platinum (111) in contact with antimony trioxide (100) by r²SCAN+rVV10 with HSE06 band edges => electron barrier 1.72 eV
Im-3m iron (110)/I-42d copper aluminum diselenide (110) stack by r²SCAN+rVV10 with HSE06 band edges (remark: this method failed a lab check: a barrier's change between two metals on one substrate) => electron barrier 0.798 eV, hole barrier 1.51 eV